Computed values

BaAlSi (No. 187), (0001) face by DFT (PBE) => surface energy 0.76 J/m2